According to DFT (PBEsol), In<sub>2</sub>AsBi [P-4m2, tetragonal] (remark: without LO-TO splitting) has a highest optical phonon frequency at Γ of 152 cm⁻¹.